Formula; Symmetry; Case; Functional; Computed energy gap [eV]; experiment
AgCd2Sc; Fm-3m, cubic; (111) in-plane biaxial strain of +0.8%; HSE06 hybrid DFT; 0.00; -
CdPb3S6Sn2; Pm, monoclinic; at 3 GPa; PBEsol+D3(BJ); 0.00; -
stibnite-type bismuth trisulfide; -; (100) in-plane biaxial strain of -0.75%; r2SCAN+D3(BJ); 1.65; unstrained Bi2S3 (orthorhombic, Pnma): band gap 1.3 eV
ordered Ca2Al0.5Ga1.5O5; Fmm2, orthorhombic; -; LAK; 3.57; -
MgS (magnesium sulphide); P4_2/mnm, tetragonal; -; DD-RSH-CAM; 5.43; -
NaBa2AgBr6; R3; -; optB88-vdW; 2.96; -
Cl4Cs2I2Te; I4/mmm, tetragonal; at 4.5 GPa; HSE06 hybrid DFT; 1.85; -
Ag2SnSe2Te; Cmc21; -; evGW@r2SCAN; 0.49; -
Ti3Ni3InGa2; Amm2; -; HSE06 hybrid DFT; 0.00; -
FeRhSi2; P4/mmm, tetragonal; -; WC; 0.00; -
PbTaNbO6; Cm; -; HSE06 hybrid DFT; 3.90; -
ordered Sc0.2In0.8N; I-4m2, tetragonal; -; HSE06 hybrid DFT; 1.16; -
ordered AlSb0.5As0.5; P4/mmm, tetragonal; [110] axis strained uniaxially by +2.4%; DFT (PBEsol); 0.00; -
NaLi2ScP2; P-3m1; -; HSE06 hybrid DFT; 0.98; -
CaSrBiAsO6; R3; -; HSE06 hybrid DFT; 3.34; -
Mg3CdO4; Pmmm; +0.75% uniaxial strain along [100]; HSE06 hybrid DFT; 3.41; -
GeO8SrTa2; C2/m, monoclinic; -; r2SCAN meta-GGA; 4.93; -
Heusler Fe2MnSi; -; (110) in-plane biaxial strain of -1.6%; HSE06 hybrid DFT; 0.00; -
ScCdAlO4; R3m; on the lattice of ScZnAlO4; HSE12s; 4.44; -
Li3InAg2At6; P31m; -; DFT (PBEsol); 2.04; -
Mg2Zn2S3Se; P3m1; -; DFT-LDA; 1.84; -
Al5Ta3; Pmmm, orthorhombic; -; HSE03; 0.00; -
AgBa2N; R3m, rhombohedral; -; SOGGA11-X; 2.20; -
ordered Mg0.4Cd0.6S0.8Se0.2; Imm2, orthorhombic; -; HSE06 hybrid DFT; 2.65; -
BeHg3S4; I-42m, tetragonal; (001) plane strained biaxially by +1%, remaining dimensions unchanged; HISS; 1.82; -
AtH4N; P-43m, cubic; -; DD-r2SCANH; 4.40; -
CGaHfNb; P-3m1, trigonal; -; r2SCAN+SOC; 0.00; -
Al3As2P; I-4m2, tetragonal; at 2 GPa; HSEsol; 1.99; -
Zr2ZnAl3; P63/mmc; -; DFT (PBEsol); 0.00; -
AgCaPd2Pt2; Imm2, orthorhombic; -; HSE06 hybrid DFT; 0.00; -
CoS; P4/nmm; -; PBEsol+DMFT; 0.00; -
MnTe4Zn3; P-42m, tetragonal; (110) in-plane biaxial strain of -0.8%; DFT (PBEsol); 0.85; -